Computed values

1. rhombohedral AgIn<sub>2</sub>Zn in R-3m: DFT (PBEsol) formation energy 0.05 eV/atom
2. V8CrMo in C2/m, on the lattice of TaV8Mo: HISS calculated band gap 0.00 eV
3. K4SnPb3Br12 in I4/m: DFT (PBEsol) formation energy -1.33 eV/atom
4. LaIrGa2 in Cmcm: DFT (r2SCAN) volume 20.9 Å³/atom
5. tetragonal Mn<sub>4</sub>Mo<sub>5</sub>Nb in P4/mmm: DFT (PBEsol) elastic constant C13 175.3 GPa, elastic constant C33 370.2 GPa, elastic constant C44 65.85 GPa, largest spin moment on one atom 1.175 μB, Poisson's ratio (Hill average) 0.366, longitudinal speed of sound in a polycrystal 5.689 km/s
6. orthorhombic Hf<sub>2</sub>O<sub>5</sub>Ti in Cmc2<sub>1</sub>, at 4 GPa: DFT (PBEsol) (remark: doubtful: it relaxed to a cell whose proportions differ from the given one's by over 8%) calculated band gap 0.00 eV
7. rhombohedral Al<sub>5</sub>Ga<sub>2</sub>Sb<sub>7</sub> in R3m: hybrid DFT (HSE06) electron effective mass 0.13 m_e
8. rhombohedral Cd<sub>2</sub>HfO<sub>6</sub>Ti in R3, uniaxial strain ε = +1.5% along [0001]: PET-OMat-S (machine-learned potential) volume 13.0 Å³/atom
9. tetragonal ordered LaP<sub>0.2</sub>Sb<sub>0.8</sub> in I4/mmm: hybrid DFT (HSE06) (remark: doubtful: it includes the strain energy of another functional's geometry) formation energy -1.54 eV/atom
10. trigonal Nb<sub>2</sub>SeTe<sub>5</sub>Zr in P3m1, -2.4% (0001) biaxial strain: r2SCAN+D3(BJ) density of states within about 0.2 eV of the Fermi level 0.618 states/eV per atom, energy relative to the unstrained cell 11.67 meV/atom, mean in-plane stress, positive in tension -2.891 GPa
11. In₄SSeTe₂ in R3m, biaxially strained by +1.5% in the (0001) plane: HSE06+D3 calculated band gap 0.76 eV
12. rhombohedral MnPd<sub>2</sub>Sc<sub>4</sub>Zn in R-3m: DFT (PBEsol) elastic constant C33 180.0 GPa, elastic constant C44 43.89 GPa, Poisson's ratio (Hill average) 0.325, longitudinal speed of sound in a polycrystal 5.180 km/s, transverse speed of sound in a polycrystal 2.638 km/s, elastic Debye temperature 343.0 K
13. monoclinic InN<sub>4</sub>SnZr<sub>4</sub> in Cm: DFT-LDA density of states within about 0.2 eV of the Fermi level 0.331 states/eV per atom
14. Mg₄SSeTe₂ in C2/m, monoclinic: SevenNet-0 (machine-learned potential) (remark: without LO-TO splitting) highest zone-center phonon 253 cm-1
15. monoclinic CFSr in C2/m, -4.5% equibiaxial strain in (001), other strain components zero: hybrid DFT (HSE06) calculated band gap 4.89 eV
16. ScBiSb2S3Te3 in Pm: r2SCAN+D3(BJ) lattice constant a 7.052 Å, lattice constant b 4.023 Å, lattice constant c 10.46 Å, density 5.644 g/cm³, mean distance to the nearest neighbour 2.727 Å, β of the conventional cell 104.6 °
17. Ti4Ir2Si3Ge in Imma: HSE12+SOC density of states within about 0.4 eV of the Fermi level 0.265 states/eV per atom
18. MgCd3Zn2Se6 in P3m1: hybrid DFT (HSE06) formation energy -0.89 eV/atom
19. monoclinic CdMg<sub>2</sub>SeTe<sub>4</sub>Zn<sub>2</sub> in Cm: DFT (PBEsol) electron effective mass 0.12 m_e
20. triclinic C<sub>14</sub>H<sub>10</sub>N<sub>4</sub>O<sub>4</sub> in P-1: r2SCAN+D3(BJ) calculated band gap 2.87 eV
21. L12 Ni<sub>3</sub>Pt in Pm-3m: MVS reflectance at 589 nm 69.06 %, refractive index at 589 nm 2.503, extinction coefficient at 589 nm 4.482, refractive index at 193 nm 1.263, extinction coefficient at 193 nm 1.637
22. trigonal O<sub>9</sub>Sr<sub>3</sub>Ta<sub>2</sub>Ti in P-3m1, uniaxial strain ε = -0.8% along [11-20]: mBEEF density of states within about 0.4 eV of the Fermi level 0.231 states/eV per atom, energy relative to the unstrained cell 0.693 meV/atom, uniaxial stress, positive in tension -1.924 GPa
23. triclinic C<sub>10</sub>H<sub>7</sub>I<sub>2</sub>NO<sub>3</sub>S in P-1: SevenNet-0+D3(BJ) (machine-learned potential) (remark: doubtful: it relaxed to a cell whose proportions differ from the given one's by over 8%) lowest optical phonon at the zone centre (negative if imaginary) 17.84 cm⁻¹
24. monoclinic Co<sub>4</sub>Ge<sub>4</sub>V<sub>3</sub>W in Pm: DFT (PBEsol) calculated band gap 0.00 eV
25. tetragonal CTe<sub>2</sub> in P4<sub>2</sub>/mnm: PBEsol+D3 volume 32.3 Å³/atom
26. hexagonal ordered Ta<sub>0.5</sub>Nb<sub>0.5</sub>C in P-6m2: hybrid DFT (HSE06) calculated band gap 0.00 eV
27. Mg2Ni3Si in R-3m, -3% uniaxial strain along [0001]: DFT (PBEsol) volume 12.7 Å³/atom
28. orthorhombic O<sub>3</sub>PbZr in Amm2, uniaxial strain ε = +0.75% along [001]: CHGNet 0.3.0+D3(BJ) (machine-learned potential) energy relative to the unstrained cell 0.236 meV/atom, uniaxial stress, positive in tension 0.650 GPa
29. triclinic C<sub>18</sub>H<sub>4</sub>F<sub>4</sub>N<sub>4</sub>Se<sub>4</sub> in P-1: r2SCAN+D4 hole mass (harmonic mean over directions) 2.212 m_e
30. tetragonal CaCoGe in P4/nmm, at 9 GPa: WC density of states within about 0.2 eV of the Fermi level 0.644 states/eV per atom
31. trigonal Al<sub>2</sub>C<sub>2</sub>Nb<sub>3</sub>W in P3m1: HSE12s volume 14.0 Å³/atom
32. orthorhombic GeNiRu<sub>3</sub>Si<sub>2</sub>Zr<sub>2</sub> in Amm2: DFT (PBEsol) density of states within about 0.2 eV of the Fermi level 0.623 states/eV per atom